crystal & case & theory & remark & result \\
\hline
reaction cyclo[CH2CH2CH2CH2CH2CH2CHCH]* → cyclo[CH2CH2CH2CHCH2CH2CHCH]* + H* on Al/Cu-terminated θ-CuAl2(101) & - & rev-vdW-DF2 & not checked against measurements & reaction energy for separately adsorbed reactants and products 0.25 eV \\
reaction Hf(cyclo[CCHCHCHCH])Cl* → HfCl* + cyclo[CCHCHCHCH]* on Hf/N-terminated HfN(100) & - & RPBE//rev-vdW-DF2 & this method puts whole depositions too far uphill & reaction energy for separately adsorbed reactants and products 2.06 eV \\
amorphous phase of La2Si2O7 & reaction Si-O + HCl → Si-Cl + H-O of one molecule with one Si-O bond, at one 1.63 Å bond picked for a low product, with the attacked Si bonded to 4 O, and the leaving O to 1 Si and 3 La at angles of 86°, 89° and 155° to the bond & rev-vdW-DF2 on r2SCAN+rVV10 geometries & the same calculation in r2SCAN+rVV10 missed its lab check on reaction energies; a learned potential made the glass; other bonds change too; the search is unsure in glasses with a metal; the molecule falls apart with no barrier; includes a lasting rearrangement of the glass & energy of the product minus that of the free molecule plus the empty glass 0.07 eV \\
Cl transfer from adsorbed SiCl3CH3 to the Ni/Si-terminated NiSi(010) surface (unit cell with b < a < c) to give SiCl2CH3* and Cl* & - & rev-vdW-DF2 & not checked against measurements & reaction energy for separately adsorbed reactants and products -1.10 eV \\
CHCHCHCCHCH* + O* → CHCHCCHCCH* + OH* step on the (100) surface of Rh & - & RPBE//rev-vdW-DF2 & not checked against measurements & reaction energy for separately adsorbed reactants and products -0.27 eV \\
the reaction CH2CCHC* → CH2CCC* + H* on Co/Si-terminated CoSi2(110) & - & r2SCAN+rVV10//rev-vdW-DF2 & not checked against measurements & reaction energy for separately adsorbed reactants and products 0.39 eV \\
amorphous phase of Al3O3N & reaction Al-N + HCl → Al-Cl + H-N of one molecule with one Al-N bond, mean over 3 typical bonds & PBE0-D3(BJ) on r2SCAN+rVV10 geometries & the same calculation in r2SCAN+rVV10 missed its lab check on reaction energies; a learned potential made the glass; the search is unsure in glasses with a metal; many such bonds gave no path; at some sites the attacked bond doesn't fully break; at some sites it includes a lasting rearrangement of the glass & energy of the product minus that of the free molecule plus the empty glass 1.71 eV \\
CHCCHC(ads) → 2 CHC(ads) on Ir(100) & - & RPBE//rev-vdW-DF2 & not checked against measurements & reaction energy for separately adsorbed reactants and products -0.25 eV \\
Si(100)-(2×1), with one Cl on each dimer atom & etch step (*Si)2(*SiCl)CCl → the surface without it + CCl2(g) (CCl2 leaving, with its neighbour's Cl; C in place of the reacting Si atom), 1.18 nm² cell & rev-vdW-DF2//r2SCAN+rVV10 & r2SCAN+rVV10 missed its lab check on desorption; for the first to leave a perfect terrace; other bonds change too & energy change on reaction to the separated products 6.85 eV \\
adsorbed Si2H6 reacting with adsorbed F to give adsorbed SiH3SiH2 plus adsorbed HF on the Si-terminated (10-12) surface of TaSi2 precovered with 15.7 F per nm² & 1.53 nm² cell & r2SCAN+rVV10//rev-vdW-DF2 & not checked against measurements; the surface itself rearranges; the layer rearranges into a lower form than its reference; it may split as it lands; the layer rearranges into a higher form than its reference, and a lower one may exist; an adsorbed state may be short-lived; the layer has a lower arrangement that the search missed; the search may have missed a lower arrangement of the layer; may include a further rebuilding of the surface & reaction energy for separately adsorbed reactants and products 1.77 eV \\
Si0.5Ge0.5(100)(2×1) with one F per dimer atom & etch step (*Ge)(*GeF)(*Si)SiF + F(g) → (*GeF)(*Si)SiF2 + *Ge• (F• breaking the Si-Ge back bond, from the Si side), at a site where one Si atom starts bonded to F at 1.59, Si at 2.36, Ge at 2.39, Ge at 2.47 Å, 1.22 nm² cell & r2SCAN+rVV10 & not checked against measurements; its electronic state is in doubt; one random arrangement of the alloy & reaction energy referenced to the separated reactants -3.85 eV \\
CpAl(N(CH3)2)(ads) → Al(N(CH3)2)(ads) + Cp(ads) on the Al/Ru-terminated (110) surface of RuAl & - & r2SCAN+rVV10//rev-vdW-DF2 & this method puts whole depositions too far uphill; an adsorbate's ring lies on the surface, and has nearly left its metal; the slab's lower magnetic state isn't used & reaction energy for separately adsorbed reactants and products -0.26 eV \\
β-Si3N4(0001) slab with 6.0 NH2 and 6.0 NH surface sites per nm² & reaction N-H* + Al2Me6 → N-Al2Me5* + CH4 (first ligand exchange), 1.50 nm² cell & RPBE//r2SCAN+rVV10 & not checked against measurements & energy of the separated products relative to the separated reactants -0.17 eV; E(separated products) − E(separated reactants) at the best site found -0.94 eV; ΔE_rxn from separated reactants to products still adsorbed on the surface -0.09 eV; gaseous product desorption energy -0.08 eV \\
the reaction cyclo[CH2CH2CH2CHCH2CH2CHCH]* → cod* + H* on Al/Cu-terminated η2-CuAl(001) (axes b < c < a) & cod: 1,5-cyclooctadiene & optB88-vdW//rev-vdW-DF2 & not checked against measurements & reaction energy for separately adsorbed reactants and products 0.41 eV \\
formation of Mo(PF3)3* and N* from MoN(PF3)3* on the Mo/N-terminated β-Mo2N(001) slab & - & optB88-vdW//rev-vdW-DF2 & this method puts whole depositions too far uphill; the program warned about an electronic state & reaction energy for separately adsorbed reactants and products -0.31 eV \\
elementary step Si(CH3)3(N(C(CH3)(NCH3))(CH3))* → Si(CH3)2(N(C(CH3)(NCH3))(CH3))* + CH3* on a Ni(111) slab & - & optB88-vdW//rev-vdW-DF2 & not checked against measurements & reaction energy for separately adsorbed reactants and products -0.70 eV \\
amorphous H12Si108 (a-Si:H, 10 at.% H) & reaction Si-Si + HCl → Si-Cl + H-Si of one molecule with one Si-Si bond, lowest found in a search over such bonds & r2SCAN on r2SCAN+rVV10 geometries & the same calculation in r2SCAN+rVV10 missed its lab check on reaction energies; a learned potential made the glass; some cells of the glass have a lower form & energy of the product minus that of the free molecule plus the empty glass -1.48 eV \\
bare HfO2(-111) in the monoclinic phase & reaction SiCl3* → SiCl2* + Cl* (further dissociation; following Si2Cl6 → SiCl3* + SiCl3*; the grafted Si is bonded to one O of the surface; SiCl3 = trichlorosilyl), 1.31 nm² cell & ωB97M-V//r2SCAN+rVV10 & not checked against measurements & reaction energy (negative = exothermic) -0.02 eV; reaction energy to the product, at the best site found -0.36 eV \\
reaction Ni(EtCp)2* + H* → Ni(EtCp)* + EtCpH* on Al-terminated Ni2Al3(10-11) & EtCpH: 1-ethylcyclopentadiene & RPBE//rev-vdW-DF2 & this method puts whole depositions too far uphill & reaction energy for separately adsorbed reactants and products -2.53 eV \\
WOF4* → WOF3* + F* on O-precovered, Si-terminated tetragonal WSi2(112) (12.1 O/nm²) & 1.24 nm² cell & rev-vdW-DF2 & this method puts whole depositions too far uphill; the surface itself rearranges; an adsorbed state may be short-lived; it may split as it lands; the layer rearranges into a higher form than its reference, and a lower one may exist; may include a further rebuilding of the surface & reaction energy for separately adsorbed reactants and products -0.68 eV \\
reaction O2* → 2 O* on Si/Ti-terminated C54-TiSi2(131) (axes a < b < c) & - & optB88-vdW//rev-vdW-DF2 & not checked against measurements & reaction energy for separately adsorbed reactants and products -5.53 eV \\
amorphous phase of Hf2Si2O5N2 & reaction Si-N + H2 → Si-H + H-N of one molecule with one Si-N bond, at one 1.68 Å bond picked for a low transition state, with the attacked Si bonded to 2 O and 2 N, and the leaving N to 2 Si and 1 Hf at angles of 121° and 128° to the bond & r2SCAN+rVV10 & this method missed its lab check on reaction energies; a learned potential made the glass; other bonds change too; the search is unsure in glasses with a metal; the attacked bond doesn't fully break & energy of the product minus that of the free molecule plus the empty glass 0.34 eV \\
surface reaction of adsorbed Zr(C2H5)Br3 with adsorbed H, giving adsorbed ZrBr3 and C2H6, on the Al-terminated (110) face of D0₂₃-type ZrAl3 & - & optB88-vdW//rev-vdW-DF2 & this method puts whole depositions too far uphill & reaction energy for separately adsorbed reactants and products 0.19 eV \\
amorphous CaMgSi2O6 & reaction Ca-O + NH3 → Ca-NH2 + H-O of one molecule with one Ca-O bond, at one 2.41 Å bond picked as typical, with the attacked Ca bonded to 7 O, and the leaving O to 1 Si and 3 Ca at angles of 98°, 101° and 161° to the bond & PBE0-D3(BJ) on r2SCAN+rVV10 geometries & the same calculation in r2SCAN+rVV10 missed its lab check on reaction energies; a learned potential made the glass; other bonds change too; the search is unsure in glasses with a metal; the attacked bond doesn't fully break; includes a lasting rearrangement of the glass & energy of the product minus that of the free molecule plus the empty glass 1.40 eV \\